compound, case, method, remark, ⟨d_bond⟩ in cation layer 1 from the surface (both faces averaged) [Å], ⟨d_bond⟩ in cation layer 2 from the surface (both faces averaged) [Å], ⟨d_bond⟩ in cation layer 3 from the surface (both faces averaged) [Å]
unsupported 5-cation-layer HfO₂ (111) slab cleaved from the monoclinic P21/c phase, with 1 NH3 taken up on each face per 49 Å² cell, r2SCAN+rVV10, not checked against measurements, 2.116, 2.121, 2.123